Calculated properties

r²SCAN gives the bound H–vacancy pair, with the vacancy on the Al site, in hexagonal vanadium aluminium carbide (V₂AlC) [P6₃/mmc] (H next to 3 V) (remark: not checked against measurements) a binding energy of interstitial H to the vacancy (positive if they attract, without zero-point energy) of 1.09 eV and a binding energy of interstitial H to the vacancy (positive if they attract, with zero-point energy) of 1.06 eV.

PBE0-D3(BJ) gives the gas-phase reaction Al(N(CH3)2)2(MeCp) → Al(N(CH3)2)(MeCp) + N(CH3)2 (remark: not checked against measurements) a reaction enthalpy at 298 K of 332.1 kJ/mol and a reaction entropy at 298 K and 1 bar of 201 J/(mol K).

transition-state theory with Eckart tunneling on ωB97M-V//ωB97X-D3(BJ) predicts that the gas-phase ligand exchange NbCl5 + Al(CH3)3 → Nb(CH3)Cl4 + Al(CH3)2Cl (remark: not checked against measurements; in ωB97M-V at 300 °C it's limited by collisions, so only an upper bound; overstated, as the saddle lies below the reactants) has a log10 of the rate constant in cm³ molecule⁻¹ s⁻¹ (100 °C, high-pressure limit) of -9.5, a log10 of the rate constant in cm³ molecule⁻¹ s⁻¹ (200 °C, high-pressure limit) of -9.5, a log10 of the rate constant in cm³ molecule⁻¹ s⁻¹ (300 °C, high-pressure limit) of -9.6 and a log10 of the rate constant in cm³ molecule⁻¹ s⁻¹ (400 °C, high-pressure limit) of -10.0.

HISS predicts that F interstitial in amorphous In-Ga-O (In:Ga = 1:5) (at a site where it rests at charge -1 as a fluoride ion, with F bonded to Ga at 1.96 Å, In at 2.22 Å, Fermi level at the conduction band minimum, against ½F2) (remark: a learned potential made the glass; not checked against measurements; one site in one model) has a formation energy (charge -1) of -3.74 eV.

ωB97X-D3(BJ) predicts that the gas-phase reaction Si(CH3)2(N(CH3)2)2 + Si(O)(OSiH3)3 → Si(CH3)2(N(CH3)2)(N(CH2)(CH3)) + Si(OH)(OSiH3)3 (second reactant: a molecular model of a non-bridging oxygen, which is an Si-O radical; surface modeled: silica) has a reaction entropy at 298 K and 1 bar of 3.4 J/(mol K) and a zero-point contribution to the reaction enthalpy of -5.1 kJ/mol.

r2SCAN+rVV10//rev-vdW-DF2 gives the reaction O2* → 2 O* on Ir(111) precovered with 1.9 (MeCp) per nm² (1.61 nm² cell) (remark: not checked against measurements) a reaction energy (each species adsorbed separately) of -2.52 eV.

optB88-vdW//rev-vdW-DF2 gives scission of CH₂NH₂* into CH₂NH* and H* on the (011) face of PtSi terminated by Si (axes b < a < c) (remark: the same calculation in rev-vdW-DF2 missed its lab check) an activation barrier from the adsorbed reactant of 0.96 eV.

r2SCAN+rVV10 predicts that a surface Si atom (bonded to 3 Co and 3 Si, and to F of the adsorbate; 0.1 Å above the adsorbate-free surface's top heavy atom) beside reacted hexafluorobutadiene (split into C4F5 (on Co and Si) and F (on Si)) on bare CoSi2(111), ending in a Si-Co-Si trilayer (coverage 0.91 per nm²) (remark: other products may be lower) has a shortest bond length Si-Co of 2.30 Å, a longest bond length Si-Co of 2.32 Å, a shortest bond length Si-Si of 2.57 Å, a longest bond length Si-Si of 2.59 Å and a bond length Si-F (to the adsorbate) of 1.60 Å.

HSE06 on r2SCAN geometries gives a Zn atom (neighbours O at 1.93, 1.99 and 2.01 Å; nearest metal Zn at 2.69 Å; 2.11 Å from the defect) at an O vacancy holding one H (charge 0; as H on metal; the missing O was bonded to 1 Ga and 2 Zn; nearest metals Ga at 1.8 Å, Zn at 1.9 Å, Zn at 2.1 Å, Zn at 3.0 Å and Ga at 3.4 Å) in amorphous oxide of Ga and Zn in the atomic ratio 1:2 (remark: not checked against measurements; a learned potential made the glass; the isotropic part lacks core polarization; this form is never the stable one in HSE06) an isotropic ⁶⁷Zn hyperfine coupling of 120 MHz, a principal ⁶⁷Zn hyperfine value (smallest in size) of 108 MHz, a principal ⁶⁷Zn hyperfine value (middle in size) of 113 MHz and a principal ⁶⁷Zn hyperfine value (largest in size) of 139 MHz.

RPBE on rescaled rev-vdW-DF2 geometries predicts that substitutional O at a site 4.5 Å below the Pd(111) surface (O relaxes off the site) (remark: the same calculation in rev-vdW-DF2 missed its lab check on pure metals) has a substitution energy (O taken from gaseous H2O minus H2, Pd returned to solid Pd) of 3.52 eV.

r²SCAN predicts that an In atom (bonded to 5 O; 3.99 Å from the defect) at an O vacancy (charge +2; the missing O was bonded to 2 Ga and 1 Zn; nearest metals Zn at 2.3 Å, Ga at 2.5 Å, Ga at 2.7 Å, In at 3.3 Å and Ga at 3.8 Å) in amorphous InGaZnO4 of low density (5.24 g/cm³) (remark: not checked against measurements; a learned potential made the glass; includes a lasting rearrangement of the glass; without the cell's charged background, about 0.2 eV higher per unit of positive charge; with the core hole its sign may differ) has an initial-state In 1s binding-energy shift (relative to its element's mean in the defect-free film) of -0.01 eV and an initial-state In 1s binding-energy shift (relative to the same atom without the defect) of 0.10 eV.

ωB97X-D3(BJ) gives gaseous MoCl5(NHMe)⁻ (doublet, anion of: pentachloro(methylamido)molybdenum) a zero-point energy of 1.661 eV.

optB88-vdW//rev-vdW-DF2 gives Mo(CO)₃ adsorbed on the Mo/N-terminated (001) surface of β-Mo₂N (remark: the same calculation in rev-vdW-DF2 missed its lab check; some starts fell apart, so it may be short-lived) a formation energy (against Mo(s), CH4(g), H2O(g) and H2(g)) of 3.66 eV.

BEEF-vdW on rescaled rev-vdW-DF2 geometries gives an adsorbed C atom on RuAl(100) with Al termination (1.4 C atoms/nm², most stable site) (remark: the same calculation in rev-vdW-DF2 missed its lab check on pure metals) an adsorption energy (C taken from gaseous CH4 minus 2 H2, negative if exothermic) of 2.50 eV.

PBEsol ΔSCF on r2SCAN+rVV10 geometries predicts that an N atom (bonded to H and 2 C, and to Mo of the surface) of intact adsorbed imidazole on adsorbate-free Mo (110) facet (coverage 0.89 per nm²) (remark: not checked against measurements) has a core-level N 1s binding-energy shift (relative to N bonded to H and 2 C in gaseous imidazole, after adding the adsorbate-free surface's work function) of -2.16 eV.

PBEsol on r2SCAN+rVV10 geometries gives a SrTiO₃-based perovskite alloy with 1 La on the Sr sublattice and 1 Al on the Ti sublattice per 4 formula units (lowest arrangement found, (111) film at 0% biaxial strain, space group P1, pseudocubic axes a ≤ b ≤ c) (remark: this method missed its lab check; for one orientation of the dopants) an optical permittivity along a of 5.65, an optical permittivity along b of 5.77 and an optical permittivity along c of 5.73.